First-principles data

Cu₃Ni in C2/m; GGA-PBEsol (remark: doubtful: the average over energy may be far from the value at the Fermi level itself, and can even change the other way); density of states within about 0.4 eV of the Fermi energy: 0.518 states/eV per atom
copper, Be_Cu, 6.25% Be; rSCAN; density of states within about 0.4 eV of the Fermi energy: 0.284 states/eV per atom